Simulation summary

Q: What does ωB97M-V//ωB97X-D3(BJ) give for gaseous HfH (name: hafnium monohydride)?
A: The weight of Hf-centered 5d orbitals in the relaxed anion's excess-electron orbital is 94 %, the added-electron orbital character not attributable to occupied free-atom shells (geometry-optimized anion) is 6 % and the √⟨r²⟩ of the excess-electron orbital at the anion's equilibrium structure is 1.7 angstrom.

Q: What does ωB97M-V//ωB97X-D3(BJ) give for gaseous HfF(NMe2)3 (name: tris(dimethylamido)fluorohafnium) (remark: the ion is at best metastable)?
A: The weight of Hf-centered 5d orbitals in the relaxed anion's excess-electron orbital is 44 %, the weight of Hf-centered 6s orbitals in the relaxed anion's excess-electron orbital is 30 %, the weight of N-centered 2p orbitals in the relaxed anion's excess-electron orbital is 5 %, the added-electron orbital character not attributable to occupied free-atom shells (geometry-optimized anion) is 14 % and the √⟨r²⟩ of the excess-electron orbital at the anion's equilibrium structure is 2.2 angstrom.

Task: estimate the ωB97M-V//ωB97X-D3(BJ) result for gaseous HfCl2Br2 (name: dibromodichlorohafnium).
Answer: weight of Hf-centered 5d orbitals in the relaxed anion's excess-electron orbital 61 %, weight of Hf-centered 6s orbitals in the relaxed anion's excess-electron orbital 17 %, weight of Br-centered 4p orbitals in the relaxed anion's excess-electron orbital 6 %, weight of Cl-centered 3p orbitals in the relaxed anion's excess-electron orbital 6 %, added-electron orbital character not attributable to occupied free-atom shells (geometry-optimized anion) 10 % and √⟨r²⟩ of the excess-electron orbital at the anion's equilibrium structure 1.8 angstrom

Q: What does ωB97M-V//ωB97X-D3(BJ) give for gaseous Hf(NH2)2 (name: diamidohafnium) (remark: more diffuse functions might bind the anion more)?
A: The weight of Hf-centered 5d orbitals in the relaxed anion's excess-electron orbital is 91 %, the added-electron orbital character not attributable to occupied free-atom shells (geometry-optimized anion) is 8 % and the √⟨r²⟩ of the excess-electron orbital at the anion's equilibrium structure is 1.8 angstrom.

Q: What does ωB97M-V//ωB97X-D3(BJ) give for gaseous Hf(OEt)4 (name: tetraethoxohafnium) (remark: the ion is at best metastable)?
A: The weight of Hf-centered 5d orbitals in the relaxed anion's excess-electron orbital is 48 %, the weight of Hf-centered 6s orbitals in the relaxed anion's excess-electron orbital is 34 %, the weight of O-centered 2p orbitals in the relaxed anion's excess-electron orbital is 5 %, the added-electron orbital character not attributable to occupied free-atom shells (geometry-optimized anion) is 9 % and the √⟨r²⟩ of the excess-electron orbital at the anion's equilibrium structure is 2.0 angstrom.

Task: estimate the ωB97M-V//ωB97X-D3(BJ) result for gaseous HfF3(NH2) (name: amidotrifluorohafnium).
Answer: weight of Hf-centered 5d orbitals in the relaxed anion's excess-electron orbital 40 %, weight of Hf-centered 6s orbitals in the relaxed anion's excess-electron orbital 40 %, added-electron orbital character not attributable to occupied free-atom shells (geometry-optimized anion) 13 % and √⟨r²⟩ of the excess-electron orbital at the anion's equilibrium structure 1.9 angstrom

Q: What does ωB97M-V//ωB97X-D3(BJ) give for gaseous Hf(OtBu)2 (name: bis(tert-butoxo)hafnium)?
A: The weight of Hf-centered 5d orbitals in the relaxed anion's excess-electron orbital is 97 % and the √⟨r²⟩ of the excess-electron orbital at the anion's equilibrium structure is 1.6 angstrom.

Task: estimate the ωB97M-V//ωB97X-D3(BJ) result for gaseous HfCl3(O2CH) (name: trichloro(formato)hafnium).
Answer: weight of Hf-centered 5d orbitals in the relaxed anion's excess-electron orbital 69 %, weight of Hf-centered 6s orbitals in the relaxed anion's excess-electron orbital 20 %, added-electron orbital character not attributable to occupied free-atom shells (geometry-optimized anion) 8 % and √⟨r²⟩ of the excess-electron orbital at the anion's equilibrium structure 1.6 angstrom

Task: estimate the ωB97M-V//ωB97X-D3(BJ) result for gaseous HfCpBr3 (name: tribromo(cyclopentadienyl)hafnium).
Answer: weight of Hf-centered 5d orbitals in the relaxed anion's excess-electron orbital 52 %, weight of C-centered 2p orbitals in the relaxed anion's excess-electron orbital 20 %, weight of Br-centered 4p orbitals in the relaxed anion's excess-electron orbital 14 %, added-electron orbital character not attributable to occupied free-atom shells (geometry-optimized anion) 12 % and √⟨r²⟩ of the excess-electron orbital at the anion's equilibrium structure 2.0 angstrom

Task: estimate the ωB97M-V//ωB97X-D3(BJ) result for gaseous HfCl(OEt) (name: chloro(ethoxo)hafnium).
Answer: weight of Hf-centered 5d orbitals in the relaxed anion's excess-electron orbital 94 %, added-electron orbital character not attributable to occupied free-atom shells (geometry-optimized anion) 5 % and √⟨r²⟩ of the excess-electron orbital at the anion's equilibrium structure 1.6 angstrom

Q: What does ωB97M-V//ωB97X-D3(BJ) give for gaseous HfH2Cl2 (name: dichlorodihydridohafnium)?
A: The weight of Hf-centered 5d orbitals in the relaxed anion's excess-electron orbital is 80 %, the weight of Hf-centered 6s orbitals in the relaxed anion's excess-electron orbital is 9 %, the added-electron orbital character not attributable to occupied free-atom shells (geometry-optimized anion) is 7 % and the √⟨r²⟩ of the excess-electron orbital at the anion's equilibrium structure is 1.7 angstrom.

Q: What does ωB97M-V//ωB97X-D3(BJ) give for gaseous HfBr(NMe2)2 (name: bromobis(dimethylamido)hafnium)?
A: The weight of Hf-centered 5d orbitals in the relaxed anion's excess-electron orbital is 49 %, the weight of Hf-centered 6s orbitals in the relaxed anion's excess-electron orbital is 40 %, the added-electron orbital character not attributable to occupied free-atom shells (geometry-optimized anion) is 6 % and the √⟨r²⟩ of the excess-electron orbital at the anion's equilibrium structure is 2.3 angstrom.

Task: estimate the ωB97M-V//ωB97X-D3(BJ) result for gaseous Hf(O)H2 (name: dihydridooxohafnium).
Answer: weight of Hf-centered 5d orbitals in the relaxed anion's excess-electron orbital 36 %, weight of Hf-centered 6s orbitals in the relaxed anion's excess-electron orbital 30 %, weight of H-centered 1s orbitals in the relaxed anion's excess-electron orbital 6 %, added-electron orbital character not attributable to occupied free-atom shells (geometry-optimized anion) 26 % and √⟨r²⟩ of the excess-electron orbital at the anion's equilibrium structure 2.0 angstrom

Q: What does ωB97M-V//ωB97X-D3(BJ) give for gaseous Hf(NMe2)2 (name: bis(dimethylamido)hafnium) (remark: more diffuse functions might bind the anion more; the ion is at best metastable)?
A: The weight of Hf-centered 5d orbitals in the relaxed anion's excess-electron orbital is 93 %, the added-electron orbital character not attributable to occupied free-atom shells (geometry-optimized anion) is 6 % and the √⟨r²⟩ of the excess-electron orbital at the anion's equilibrium structure is 1.8 angstrom.

Task: estimate the ωB97M-V//ωB97X-D3(BJ) result for gaseous HfCl3(dmp) (name: trichloro(3-dimethylaminopropyl)hafnium).
Answer: weight of Hf-centered 5d orbitals in the relaxed anion's excess-electron orbital 66 %, weight of Hf-centered 6s orbitals in the relaxed anion's excess-electron orbital 11 %, weight of Cl-centered 3p orbitals in the relaxed anion's excess-electron orbital 8 %, added-electron orbital character not attributable to occupied free-atom shells (geometry-optimized anion) 11 % and √⟨r²⟩ of the excess-electron orbital at the anion's equilibrium structure 1.8 angstrom

Task: estimate the ωB97M-V//ωB97X-D3(BJ) result for gaseous HfCl3 (name: hafnium trichloride).
Answer: weight of Hf-centered 5d orbitals in the relaxed anion's excess-electron orbital 52 %, weight of Hf-centered 6s orbitals in the relaxed anion's excess-electron orbital 42 %, added-electron orbital character not attributable to occupied free-atom shells (geometry-optimized anion) 6 % and √⟨r²⟩ of the excess-electron orbital at the anion's equilibrium structure 2.0 angstrom

Task: estimate the ωB97M-V//ωB97X-D3(BJ) result for gaseous HfBr3 (name: hafnium tribromide).
Answer: weight of Hf-centered 5d orbitals in the relaxed anion's excess-electron orbital 56 %, weight of Hf-centered 6s orbitals in the relaxed anion's excess-electron orbital 38 %, added-electron orbital character not attributable to occupied free-atom shells (geometry-optimized anion) 6 % and √⟨r²⟩ of the excess-electron orbital at the anion's equilibrium structure 2.0 angstrom

Task: estimate the ωB97M-V//ωB97X-D3(BJ) result for gaseous Hf(vinyl)(OMe)3 (name: trimethoxo(vinyl)hafnium) (remark: the ion is at best metastable).
Answer: weight of Hf-centered 5d orbitals in the relaxed anion's excess-electron orbital 39 %, weight of Hf-centered 6s orbitals in the relaxed anion's excess-electron orbital 26 %, weight of C-centered 2p orbitals in the relaxed anion's excess-electron orbital 6 %, added-electron orbital character not attributable to occupied free-atom shells (geometry-optimized anion) 21 % and √⟨r²⟩ of the excess-electron orbital at the anion's equilibrium structure 2.5 angstrom

Task: estimate the ωB97M-V//ωB97X-D3(BJ) result for gaseous HfCl3(NEtMe) (name: trichloro(ethylmethylamido)hafnium).
Answer: weight of Hf-centered 5d orbitals in the relaxed anion's excess-electron orbital 64 %, weight of Hf-centered 6s orbitals in the relaxed anion's excess-electron orbital 18 %, weight of Cl-centered 3p orbitals in the relaxed anion's excess-electron orbital 8 %, added-electron orbital character not attributable to occupied free-atom shells (geometry-optimized anion) 8 % and √⟨r²⟩ of the excess-electron orbital at the anion's equilibrium structure 1.8 angstrom

Q: What does ωB97M-V//ωB97X-D3(BJ) give for gaseous HfCpH (name: (cyclopentadienyl)hydridohafnium)?
A: The weight of Hf-centered 5d orbitals in the relaxed anion's excess-electron orbital is 76 %, the weight of C-centered 2p orbitals in the relaxed anion's excess-electron orbital is 12 %, the weight of Hf-centered 6s orbitals in the relaxed anion's excess-electron orbital is 8 % and the √⟨r²⟩ of the excess-electron orbital at the anion's equilibrium structure is 1.8 angstrom.

Q: What does ωB97M-V//ωB97X-D3(BJ) give for gaseous Hf(MeCp) (name: (methylcyclopentadienyl)hafnium) (remark: a ground state's spin is unsure; more diffuse functions might bind the anion more)?
A: The weight of Hf-centered 5d orbitals in the relaxed anion's excess-electron orbital is 78 %, the weight of C-centered 2p orbitals in the relaxed anion's excess-electron orbital is 16 %, the added-electron orbital character not attributable to occupied free-atom shells (geometry-optimized anion) is 4 % and the √⟨r²⟩ of the excess-electron orbital at the anion's equilibrium structure is 1.9 angstrom.

Q: What does ωB97M-V//ωB97X-D3(BJ) give for gaseous HfHCl (name: chlorohydridohafnium)?
A: The weight of Hf-centered 5d orbitals in the relaxed anion's excess-electron orbital is 90 %, the weight of Hf-centered 6s orbitals in the relaxed anion's excess-electron orbital is 5 %, the added-electron orbital character not attributable to occupied free-atom shells (geometry-optimized anion) is 5 % and the √⟨r²⟩ of the excess-electron orbital at the anion's equilibrium structure is 1.6 angstrom.

Task: estimate the ωB97M-V//ωB97X-D3(BJ) result for gaseous Hf(iPr)Cl3 (name: trichloro(isopropyl)hafnium).
Answer: weight of Hf-centered 5d orbitals in the relaxed anion's excess-electron orbital 66 %, weight of Hf-centered 6s orbitals in the relaxed anion's excess-electron orbital 18 %, weight of Cl-centered 3p orbitals in the relaxed anion's excess-electron orbital 7 %, added-electron orbital character not attributable to occupied free-atom shells (geometry-optimized anion) 8 % and √⟨r²⟩ of the excess-electron orbital at the anion's equilibrium structure 1.8 angstrom

Task: estimate the ωB97M-V//ωB97X-D3(BJ) result for gaseous HfEtCl3 (name: trichloro(ethyl)hafnium).
Answer: weight of Hf-centered 5d orbitals in the relaxed anion's excess-electron orbital 66 %, weight of Hf-centered 6s orbitals in the relaxed anion's excess-electron orbital 18 %, weight of Cl-centered 3p orbitals in the relaxed anion's excess-electron orbital 7 %, added-electron orbital character not attributable to occupied free-atom shells (geometry-optimized anion) 8 % and √⟨r²⟩ of the excess-electron orbital at the anion's equilibrium structure 1.8 angstrom

Task: estimate the ωB97M-V//ωB97X-D3(BJ) result for gaseous HfCl3(OAc) (name: (acetato)trichlorohafnium).
Answer: weight of Hf-centered 5d orbitals in the relaxed anion's excess-electron orbital 69 %, weight of Hf-centered 6s orbitals in the relaxed anion's excess-electron orbital 21 %, added-electron orbital character not attributable to occupied free-atom shells (geometry-optimized anion) 8 % and √⟨r²⟩ of the excess-electron orbital at the anion's equilibrium structure 1.6 angstrom

Q: What does ωB97M-V//ωB97X-D3(BJ) give for gaseous Hf(EtCp) (name: (ethylcyclopentadienyl)hafnium) (remark: a ground state's spin is unsure)?
A: The weight of Hf-centered 5d orbitals in the relaxed anion's excess-electron orbital is 78 %, the weight of C-centered 2p orbitals in the relaxed anion's excess-electron orbital is 16 %, the added-electron orbital character not attributable to occupied free-atom shells (geometry-optimized anion) is 4 % and the √⟨r²⟩ of the excess-electron orbital at the anion's equilibrium structure is 1.9 angstrom.

Task: estimate the ωB97M-V//ωB97X-D3(BJ) result for gaseous Hf(OH) (name: hydroxohafnium) (remark: an electronic state is unsure; more diffuse functions might bind the anion more; the ion is at best metastable).
Answer: weight of Hf-centered 5d orbitals in the relaxed anion's excess-electron orbital 87 %, added-electron orbital character not attributable to occupied free-atom shells (geometry-optimized anion) 13 % and √⟨r²⟩ of the excess-electron orbital at the anion's equilibrium structure 1.8 angstrom